Computed values

Task: estimate the HISS result for oxygen vacancy in amorphous In–Zn–O (In:Zn = 1:3) (sample mean, EF at the conduction-band edge, referenced to ½O2) (remark: a learned potential made the glass; not checked against measurements).
Answer: E_form,min + E_mig (long-range), charge +2 4.16 eV

Task: estimate the rev-vdW-DF2 result for CH2CCH_ad → CH2C_ad + CH_ad on NiSi(010) (Ni/Si-term., b < a < c).
Answer: length of the breaking C-C bond at the TS 2.06 Å, magnitude of the imaginary frequency at the transition state in the rigid-slab approximation 275 1/cm, net atomic Bader charges summed over the adsorbate in the transition state -2.10 e and zero-point vibrational energy correction to the forward reaction barrier -0.08 eV

Task: estimate the DFT-r2SCAN result for an In atom (with a share of the trapped electrons; neighbours O at 2.08, 2.11, 2.12 and 2.63 Å; nearest metal In at 2.68 Å; 3.21 Å from the defect) at interstitial H (charge -1; as a hydroxyl; nearest metals Ga at 2.5 Å, Zn at 2.7 Å, In at 3.0 Å, In at 3.2 Å and Zn at 3.6 Å) in amorphous InGaZnO4 (remark: a learned potential made the glass; metals trap two of the electrons, and in HSE06 such forms are almost never as stable as charge +1; includes a lasting rearrangement of the glass).
Answer: change in s-orbital occupation in the atomic sphere relative to the same atom in the defect-free structure 0.11

Q: What does rev-vdW-DF2 give for the reaction MoHCp(CO)3(g) → Mo(s) + 5/2 C2H2(g) + 3 CO(g) + 1/2 H2(g) (remark: this method missed its lab check, putting depositions too far uphill)?
A: The ZPE-uncorrected reaction energy (electronic energies only) is 8.14 eV, the ΔG_rxn (200 °C, each gas at 1 bar) is 4.09 eV, the ΔG_rxn (300 °C, each gas at 1 bar) is 3.32 eV and the ΔG_rxn (400 °C, each gas at 1 bar) is 2.57 eV.

Task: estimate the DFT-r2SCAN result for L12 TiIr3 (remark: not checked against measurements).
Answer: G/A (ballistic) across (001) 0.957 ×10¹⁵ S/m², G/A (ballistic) across (110) 0.913 ×10¹⁵ S/m², G/A (ballistic) across (111) 0.929 ×10¹⁵ S/m² and orientation-averaged ballistic conductance per unit area 0.933 ×10¹⁵ S/m²

Q: What does DFT-r2SCAN give for P21/c-phase ZrO2 with 6.25% of cation sites Y, 6.25% of cation sites Sc and 3.12% of O sites vacant to compensate charge (0 GPa, Zr28Y2Sc2O62 quasirandom supercell, single configuration) (remark: not checked against measurements)?
A: The mean optical dielectric constant is 4.70.

Task: estimate the CCSD(T)//ωB97X-D3(BJ) result for ion-pair production in the gas phase (e + BFCl2 → BCl2⁺ + F⁻ + e) (remark: not checked against measurements).
Answer: thermochemical threshold at 0 K 11.09 eV

Q: What does DFT-r2SCAN give for a Zn atom (bonded to 4 O; 2.54 Å from the defect) at an O vacancy (charge +2; the missing O was bonded to 1 In and 3 Zn; nearest metals In at 2.3 Å, Zn at 2.4 Å, Zn at 2.5 Å, Zn at 2.7 Å and Zn at 3.3 Å) in a-In-Zn-O (cation ratio In:Zn = 1:2) (remark: not checked against measurements; a learned potential made the glass; without the cell's charged background, about 0.2 eV higher per unit of positive charge; with the core hole its sign may differ)?
A: The initial-state contribution to the Zn 1s binding energy shift from the average over Zn atoms in the defect-free film is 0.48 eV and the initial-state contribution to the Zn 1s binding energy shift, referenced to the same atom with no defect present is 0.41 eV.

Q: What does r2SCAN+rVV10 give for polar orthorhombic (Pca21) HfO2 with La on 6.25% of the cation sites, Y on 6.25% of the cation sites and compensating vacancies on 3.12% of the O sites (stress-free, one quasi-random Hf28La2Y2O62 cell) (remark: not checked against measurements)?
A: The Hill average of the bulk modulus, KH is 216 GPa and the Hill average of the shear modulus, μH is 90 GPa.

Task: estimate the ωB97X-D3(BJ) result for the gas-phase proton-transfer reaction Zn(C2H5)2 + N2H4 → Zn(NH2NH)(C2H5) + C2H6.
Answer: ΔS‡(298 K, 1 bar) relative to separated reactants on the singlet surface -160.0 J/(mol K) and zero-point energy of the singlet transition state relative to the separated reactants -9.7 kJ mol⁻¹

Task: estimate the r2SCAN ΔSCF on HSE06 geometries result for a Zn atom (bonded to 5 O at 1.96 to 2.25 Å; 2.4 Å into the amorphous InGaZn4O7 from the interface) in a stack of amorphous Al2O3 on amorphous InGaZn4O7 (remark: atoms' shifts narrowly missed their lab check; one small model of the interface).
Answer: Zn 2p core-electron binding energy shift (ΔCEBE), with the a-InGaZn4O7 interior average set to zero -0.24 eV

Q: What does ωB97M(2)//PBE0-D3(BJ) give for the gas-phase reaction Mn(EtCp)2 + H2O → Mn(EtCp)(OH) + EtCpH (remark: not checked against measurements; a ground state's spin is unsure; the products need a change of spin; the barrier from the reactants' complex may be much higher)?
A: The HTS − ΣH(separated reactants) at 298 K, one step is 183.1 kJ mol⁻¹.

Q: What does scalar-relativistic LDA give for an isolated pair of neutral Mn and Tc atoms (lowest electronic state found, relative to the separate atoms) (remark: not checked against measurements)?
A: The two-body interaction energy at 0.25 Å separation is 10902.4 eV, the two-body interaction energy at 0.3 Å separation is 7098.7 eV, the two-body interaction energy at 0.35 Å separation is 4738.6 eV, the two-body interaction energy at 0.4 Å separation is 3300.9 eV, the two-body interaction energy at 0.45 Å separation is 2360.7 eV and the two-body interaction energy at 0.5 Å separation is 1726.3 eV.

Q: What does ωB97X-D3(BJ) give for gaseous MoO2Cl(OEt)⁺ (doublet, cation of: chloro(ethoxo)dioxomolybdenum) (remark: the ion is at best metastable)?
A: The ZPE correction is 2.026 eV.

Q: What does ωB97M-V//ωB97X-D3(BJ) give for gaseous GaPh (name: phenylgallium) (remark: not checked against measurements)?
A: The adiabatic electron affinity Eea is 0.16 eV.

Task: estimate the r2SCAN + T-matrix and Boltzmann transport result for platinum on the carbon site in 3C-SiC (1E20 defects/cc, defect charge +2, free-carrier scattering off) (remark: this method missed its lab check on dopants that give free carriers; the defect's scattering is probably a little low).
Answer: lattice thermal conductivity κL at room temperature including only the force-constant perturbation of the defect 296 W/m·K

Task: estimate the DFT-r2SCAN result for CoSi2 [Fm-3m, #225] (CaF2-type, uniaxial tensile stress along [111] superimposed on a fixed hydrostatic pressure of 4 GPa, other stresses relaxed, stress and strain measured from the pressurized state) (remark: the structure may change to another form before the highest stress; past the first instability in r2SCAN).
Answer: enthalpy per atom at 25% tensile strain relative to zero strain 352.3 meV per atom, enthalpy per atom at 27.5% tensile strain relative to zero strain 416.8 meV per atom, enthalpy per atom at 30% tensile strain relative to zero strain 483.5 meV per atom, enthalpy per atom at 32.5% tensile strain relative to zero strain 551.4 meV per atom, enthalpy per atom at 35% tensile strain relative to zero strain 618.6 meV per atom and enthalpy per atom at 37.5% tensile strain relative to zero strain 682.1 meV per atom

Task: estimate the a collision-limit estimate on ωB97M(2)//PBE0-D3(BJ) result for the gas-phase reaction SnMe2 → SnMe + Me (remark: not checked against measurements; spin-orbit coupling is treated only roughly).
Answer: upper limit of log10 k∞ (k∞ in s⁻¹) at 200 °C -8.6, upper limit of log10 k∞ (k∞ in s⁻¹) at 300 °C -4.1 and upper limit of log10 k∞ (k∞ in s⁻¹) at 400 °C -0.9

Task: estimate the ωB97M-V//ωB97X-D3(BJ) result for gaseous HfCp2 (name: bis(cyclopentadienyl)hafnium) (remark: the singlet is spin-contaminated, so the true gap is probably about twice this; a ground state's spin is unsure).
Answer: singlet–triplet electronic energy gap (ES − ET) 0.03 eV

Task: estimate the ωB97M-V//PBE0-D3(BJ) result for the gas-phase reaction Sn(vinyl)Cl3 → SnCl3 + vinyl (remark: not checked against measurements).
Answer: enthalpy of bond dissociation at 298 K 309.2 kJ mol⁻¹, ΔrG (298 K, 1 bar) 258 kJ mol⁻¹, ΔrG (500 K, 1 bar) 221 kJ mol⁻¹ and ΔrG (700 K, 1 bar) 185 kJ mol⁻¹

Q: What does r2SCAN with semicore states give for a Zn atom (bonded to 5 O at 1.97 to 2.38 Å) in amorphous mixed oxide of indium, gallium and zinc in the atomic proportions 1:1:2 (melt-quench model no. 5, without defects) (remark: such values missed their lab check; a learned potential made the glass)?
A: The ⁶⁷Zn quadrupole coupling C_Q (eQV_zz/h) is -12.1 MHz.

Q: What does transition-state theory on CCSD(T)//PBE0-D3(BJ) give for the gas-phase reaction Zr(OEt)4 + H2O → Zr(OH)(OEt)3 + EtOH (remark: not checked against measurements; the saddle lies below the separated products; the reactants first form a complex; the barrier from the reactants' complex may be much higher)?
A: The base-10 logarithm of the per-molecule reaction rate in s⁻¹ at 200 °C and p(co-reactant) = 100 Pa is 2.5, the base-10 logarithm of the per-molecule reaction rate in s⁻¹ at 300 °C and p(co-reactant) = 100 Pa is 2.4 and the base-10 logarithm of the per-molecule reaction rate in s⁻¹ at 400 °C and p(co-reactant) = 100 Pa is 2.4.

Task: estimate the DFT-r2SCAN result for an In atom (bonded to 5 O and 1 H; to 5 O without the defect; 1.88 Å from the defect) at interstitial H (charge -1; as H on metal; nearest metals In at 1.8 Å, In at 1.9 Å, Ga at 2.8 Å, In at 3.4 Å and Ga at 3.5 Å) in amorphous mixed oxide of indium, gallium and zinc in the atomic proportions 2:1:1 (remark: not checked against measurements; a learned potential made the glass; usually not the lowest form at this charge; without the cell's charged background, about 0.2 eV higher per unit of positive charge; with the core hole its sign may differ).
Answer: initial-state contribution to the In 1s binding energy shift from the average over In atoms in the defect-free film -0.73 eV and initial-state contribution to the In 1s binding energy shift, referenced to the same atom with no defect present -0.09 eV

Task: estimate the DFT-r2SCAN result for an In atom (bonded to 6 O; 3.65 Å from the defect) at interstitial H (charge -1; as a hydroxyl; nearest metals In at 2.6 Å, In at 2.6 Å, In at 2.7 Å, Ga at 2.8 Å and In at 2.8 Å) in amorphous mixed oxide of indium, gallium and zinc in the atomic proportions 2:2:1 (remark: not checked against measurements; a learned potential made the glass; it may ionize in a larger cell; metals trap two of the electrons, and in HSE06 such forms are almost never as stable as charge +1; without the cell's charged background, about 0.2 eV higher per unit of positive charge; with the core hole its sign may differ).
Answer: initial-state contribution to the In 1s binding energy shift from the average over In atoms in the defect-free film 0.10 eV and initial-state contribution to the In 1s binding energy shift, referenced to the same atom with no defect present -0.04 eV

Task: estimate the transition-state theory on RPBE//r2SCAN+rVV10 result for the etch step (*Si)2(*SiH)GeH + HCl(g) → (*Si)(*SiH)GeHCl + *SiH (HCl breaking the Ge-Si back bond) on Si0.5Ge0.5(100)-(2×1), with one H on each dimer atom (at a site where one Ge atom starts bonded to H at 1.54, Si at 2.40, Si at 2.41, Si at 2.44 Å, 1.22 nm² cell) (remark: r2SCAN+rVV10 missed its lab check on barriers; a lower path may exist; one random arrangement of the alloy; other bonds change too).
Answer: log10 r (r in s⁻¹ per free site) from the gas phase at 1 Torr, 25 °C -29.9, log10 r (r in s⁻¹ per free site) from the gas phase at 1 Torr, 250 °C -15.8 and log10 r (r in s⁻¹ per free site) from the gas phase at 1 Torr, 600 °C -8.2

Q: What does LAK on r2SCAN geometries give for an O atom (bonded to 4 In; 1.71 Å from the defect) at an O vacancy holding one H (charge -1; as H on metal; the missing O was bonded to 4 In; nearest metals In at 1.7 Å, In at 2.2 Å, In at 2.3 Å, In at 2.6 Å and In at 3.7 Å) in amorphous In-Ga-Zn oxide (In:Ga:Zn = 5:1:6) (remark: such values missed their lab check; a learned potential made the glass; it may ionize in a larger cell; metals trap two of the electrons, and in HSE06 such forms are almost never as stable as charge +1; the sign means little, as η is near 1)?
A: The NQCC C_Q for ¹⁷O is -1.94 MHz.

Q: What does PBE0-D3(BJ)/SMD//B3LYP-D4 with no outer waters give for the aqueous-phase ligand exchange [Mn(H2O)6]²⁺ + C6H4N3⁻ → [Mn(C6H4N3)(H2O)5]⁺ + H2O (ligand, in any protonation state: benzotriazole) (remark: the same calculation in ωB97M-V/SMD missed its lab check; the method's mean absolute error on like measurements is 8.8 log units; a structure keeps a stray imaginary mode)?
A: The log K for binding at 25 °C is 6.9.

Q: What does DFT-r2SCAN give for Ta on Si's site in beta-Si3N4 [P63/m] (in its lowest form at each charge) (remark: not checked against measurements)?
A: The (1+/0) defect level above the top of the valence band is 2.52 eV, the ∂(ε(+1/0) − E_VBM)/∂P is 8 meV/GPa and the pressure coefficient of the (+1/0) transition level relative to the conduction band, as depth below the CBM is 7 meV/GPa.

Q: What does transition-state theory on HSE06-D3(BJ)//r2SCAN+rVV10 give for the reaction O-[C5H13O2Si]* + Hf(NMe2)4 → O-Hf(NMe2)3* + [C5H13O2Si]NMe2* (Hf(NMe2)4 = tetrakis(dimethylamido)hafnium) at a full inhibitor layer of trimethoxy(propyl)silane (bound by Si(nPr)(OMe)3 + H* → SiC5H13O2* + CH4O; 2.3 per nm²), less one molecule per cell, on monoclinic ZrO2(-111), hydroxylated (4.5 bridging OH per nm²) (supercell area 1.33 nm², p_gas = 10 Pa) (remark: not checked against measurements; from a constrained structure, not a true saddle; the product can fall back, so it assumes a further step that takes 1 s; the true top may be higher; with estimated vibrations)?
A: The common logarithm of the net per-site reaction rate in s⁻¹ at 150 °C, competition from other reactions ignored is -26.9, the common logarithm of the net per-site reaction rate in s⁻¹ at 250 °C, competition from other reactions ignored is -21.8 and the common logarithm of the net per-site reaction rate in s⁻¹ at 350 °C, competition from other reactions ignored is -20.3.

Q: What does DFT-r2SCAN give for an O atom (bonded to 2 In and 2 Zn; to 1 In and 3 Zn without the defect; 2.70 Å from the defect) at an O vacancy (charge +2; the missing O was bonded to 2 In, 1 Ga and 1 Zn; nearest metals In at 1.9 Å, Zn at 2.0 Å, Ga at 2.4 Å, In at 2.6 Å and Zn at 3.2 Å) in amorphous mixed oxide of indium, gallium and zinc in the atomic proportions 1:1:4 (remark: not checked against measurements; a learned potential made the glass; without the cell's charged background, about 0.2 eV higher per unit of positive charge; with the core hole its sign may differ)?
A: The initial-state contribution to the O 1s binding energy shift from the average over O atoms in the defect-free film is 0.06 eV and the initial-state contribution to the O 1s binding energy shift, referenced to the same atom with no defect present is -0.27 eV.

Task: estimate the PBEsol on rescaled r2SCAN geometries (VASP) result for Al on Si's site at the I3 (T2) stacking fault on (0001) in Si [P63/mmc] (charge -1, relative to its site in the bulk) (remark: not checked against measurements).
Answer: site energy at 1.2 Å from the fault center (hexagonal stacking) 0.023 eV, E_seg (cubic stacking, 2.0 Å from the fault midplane) 0.029 eV and site energy at 5.1 Å from the fault center (hexagonal stacking) 0.022 eV

Task: estimate the a collision-limit estimate on r2SCAN-D4//PBE0-D3(BJ) result for the gas-phase reaction SiI(NMe2)3 → Si(NMe2)3 + I (remark: not checked against measurements).
Answer: upper limit of log10 k∞ (k∞ in s⁻¹) at 200 °C -18.6, upper limit of log10 k∞ (k∞ in s⁻¹) at 300 °C -12.4 and upper limit of log10 k∞ (k∞ in s⁻¹) at 400 °C -8.0